LAK on r²SCAN geometries run on InGaZnO4 in the amorphous phase, O atom (bonded to 2 Ga and 1 Zn; 2.48 Å from the defect) at interstitial H (charge -1; as a hydroxyl; nearest metals Ga at 2.3 Å, In at 2.4 Å, Ga at 2.4 Å, Ga at 2.6 Å and In at 3.0 Å) (remark: such values missed their lab check; a learned potential made the glass; metals trap two of the electrons, and in HSE06 such forms are almost never as stable as charge +1; includes a lasting rearrangement of the glass; the sign means little, as η is near 1) finished: oxygen-17 quadrupolar coupling C_Q = -3.88 MHz